First-principles data

orthorhombic InS, Re at the In position (Re(In)), 1 in 16 by PET-OMat-S (machine-learned potential) → energy of substitution 2.75 eV